Cu2O8SmSr2Ta (space group P4/mmm) was studied in r2SCAN and HSE06, where its optical dielectric constant equals 4.59, its optical refractive index equals 2.14, its refractive index anisotropy (Δn) equals 0.162, its sub-gap reflectivity R equals 0.132, its electronic part of the polarisability (α_el) equals 23.0 Å³ per formula unit and its highest LO frequency of the IR-active modes equals 786 cm⁻¹.
Within r2SCAN meta-GGA, Ba2Hf7O16 (space group R-3) is found to have a Hf–O nearest-neighbor distance of 2.04 Å and a Ba–O nearest-neighbor distance of 2.67 Å.
Cl2Li5N (space group R-3m) was studied in r2SCAN meta-GGA, where its rms vibrational amplitude of lithium along a single axis at T = 298 K equals 0.136 Å, its rms vibrational amplitude of nitrogen along a single axis at T = 298 K equals 0.090 Å and its rms vibrational amplitude of chlorine along a single axis at T = 298 K equals 0.114 Å.
Electrons in CaAl2Te4 (space group P4/nbm) was studied in r2SCAN + spin-orbit coupling, where its thermopower at 600 K for a doping level of 1e+18 cm⁻³ equals -463 μV K⁻¹, its thermopower at 600 K for a doping level of 1e+19 cm⁻³ equals -275 μV K⁻¹ and its thermopower at 600 K for a doping level of 1e+20 cm⁻³ equals -129 μV K⁻¹.